{"compound": "MoNbAs2", "space_group": "Imm2", "system": "1 + 1 superlattice", "method": "HSE06", "K_0 [GPa]": 198}
{"compound": "CoScBC", "space_group": "Pmm2", "system": "2 + 2 superlattice", "method": "MACE-MPA-0 (machine-learned potential)", "cell volume per atom [Å3/atom]": 11.0}
{"compound": "LiNbFeSn", "space_group": "F-43m", "method": "GGA-PBEsol", "hole effective mass (harmonic mean over directions) [m_e]": 0.897}
{"compound": "Cu2O3", "space_group": "Fdd2", "method": "r²SCAN", "cell volume per atom [Å3/atom]": 9.8}
{"compound": "SnHgSe2", "system": "sheet, two layers, turned 180°, Se over Sn", "method": "r2SCAN+D3(BJ)", "remark": "doubtful", "EA [eV]": 4.21}
{"compound": "Ga2Co2Sc", "space_group": "I4/mmm", "method": "WC", "density of states within about 0.4 eV of the Fermi energy [states/eV per atom]": 0.801}
{"compound": "Ag2Zn2FeHf", "space_group": "P-4m2", "system": "2 + 2 superlattice", "method": "GGA-PBEsol", "density of states within about 0.4 eV of the Fermi energy [states/eV per atom]": 0.755, "spin polarization near the Fermi level [%]": -61.79, "modulus of rigidity (Hill average) [GPa]": 51.07, "VRH Young's modulus [GPa]": 135.4, "maximum local spin moment [μB]": 2.419, "ν_VRH": 0.325}
{"compound": "Pd2Lu2Li2SiGe", "space_group": "R3m", "system": "1 + 1 superlattice", "method": "GGA-PBEsol", "calculated band-gap energy [eV]": 0.53}